* CSi2Sn in No. 42: HSE06 calculated Eg^dir 0.486 eV, hole effective mass mh* harmonically averaged over directions 0.275 m_0
* Br4C6O6Ru2 in No. 12, pressure: 0.5 GPa: PET-OMat-S+D3(BJ) (machine-learned potential) lowest zone-center optical phonon frequency (negative if imaginary) 32.14 cm-1
* IrRh7 in Fm-3m: LDA (remark: without LO-TO splitting) ω_max(Γ) 258 cm-1
* C2Ge2SnV3 in No. 25: optB88-vdW D(E) averaged from about 0.2 eV below to about 0.2 eV above EF 0.841 states/eV per atom, spin polarization ratio near the Fermi energy 2.70 %, maximum local spin moment 1.013 μ_B
* Ag2O in No. 74: PET-OMAD-S (machine-learned potential) ω_max(Γ) of the simulation cell 484.2 cm-1
* Ca2CdTe3 in No. 164, keeping the Ca2MgTe3 lattice: r2SCAN lowest zone-center optical phonon frequency (negative if imaginary) 57.83 cm-1, mean high-frequency relative permittivity 7.328, long-wavelength refractive index n∞ averaged over polarisation directions 2.707
* ordered In0.5Ga0.5BiS in No. 8: r2SCAN+D4 me* 0.18 m_0
* ordered Ba2LaAl0.5In0.5O in No. 139: vdW-DF-C09 ΔEf -1.37 eV/atom
* PPbW2 in No. 35: optB88-vdW D(E) averaged from about 0.4 eV below to about 0.4 eV above EF 0.620 states/eV per atom
* GaGe4Mn4Zn3 in No. 38: AM05 (remark: doubtful: it includes the strain energy of another functional's geometry) ΔEf -0.08 eV/atom
* GaSiSnSr2 in No. 6: PBEsol+D3 ΔEf -0.54 eV/atom
* Ni2SbSn in No. 166, keeping the Au2SnSb lattice: MS-PBEl calculated bandgap energy 0.00 eV
* ordered Au2AgZn0.5Cd0.5 in No. 139: PET-MAD-S 1.6 (machine-learned potential) mean atomic volume 17.5 Å3/atom
* Ag2AuRbS2 in No. 12, -0.8% equibiaxial strain in (010): PBEsol static dielectric constant 8.9
* CoFe3Mn2 in No. 123, pressure: 10 GPa: r2SCAN (remark: doubtful; without LO-TO splitting) ω_max(Γ) 334 cm-1
* BaSrLaRuO6 in R3, -1.5% uniaxial strain along [11-20]: PBEsol (remark: not the ground state) net magnetic moment μ 0.30 μB/atom